Simulation summary

crystal & symmetry & system & functional & result \\
\hline
Ni7Ga & I4/mmm, no. 139 & - & MACE-MPA-0 (machine-learned potential) & lowest optical phonon at the zone centre (negative if imaginary) 133.4 cm⁻¹ \\
3R-copper indium oxide & - & -0.5% uniaxial strain along [1-100] & HSE06 hybrid DFT & theoretical band gap 1.69 eV \\